Computed values

crystal & symmetry & functional & remark & energy of mixing from HgIn2Se4 and HgGa2Se4 in the I-4 structure [meV/atom] \\
\hline
Hg2In3GaSe8 & C2 & PBE & doubtful: it includes the strain energy of another functional's geometry & 2.966 \\